{"compound": "bare (0001) face of ruthenium", "system": "reaction [C2H2N3]H* + Ru(EtCp)2 → [C2H2N3]Ru(EtCp)* + EtCpH (Ru(EtCp)2 = bis(ethylcyclopentadienyl)ruthenium) at a full inhibitor layer of 1,2,4-triazole (bound by triazole → C2H3N3*; 3.8 per nm²), less one molecule per cell,, surface cell area 1.57 nm²", "method": "optB88-vdW//r2SCAN+rVV10", "remark": "not checked against measurements; the separated products may be too high", "ΔE_rxn (separated reactants → separated products) [eV]": 0.43}
{"compound": "methylated a-SiO2 representing SiOCH, with surface densities of 2.8 nm⁻² for Si-CH3 and 1.4 nm⁻² for OH", "system": "reaction O-H* + Ta(NtBu)(NMe2)3 → O-Ta(NHtBu)(NMe2)3* (Ta(NtBu)(NMe2)3 = (tert-butylimido)tris(dimethylamido)tantalum), surface cell area 1.45 nm²", "method": "rev-vdW-DF2//r2SCAN+rVV10", "remark": "not checked against measurements; one patch of a glass that a learned potential made; the slab may have a lower form", "reaction energy to the adsorbed products, relative to the separated reactants [eV]": -1.83}